{"formula": "NaLaSe2", "sg": "R-3m", "xc": "r2SCAN with spin–orbit coupling", "r2SCAN gap with the coupling [eV]": 2.41}